* Sn2SeTe3 (P3m1, trigonal): PBE+D3(BJ) atomic volume 29.4 A^3/atom